oxygen vacancy, amorphous InGaZnO$_4$, 270 K/ps cooling, mean over samples by r2SCAN + transition-state theory (remark: a learned potential made the glass; not checked against measurements) → lg(D / cm² s⁻¹) at 100 °C, Fermi level at E$_C$, with trapping at charge 0 -20.0, lg(D / cm² s⁻¹) at 200 °C, Fermi level at E$_C$, with trapping at charge 0 -16.1, lg(D / cm² s⁻¹) at 300 °C, Fermi level at E$_C$, with trapping at charge 0 -13.5, lg(D / cm² s⁻¹) at 400 °C, Fermi level at E$_C$, with trapping at charge 0 -11.7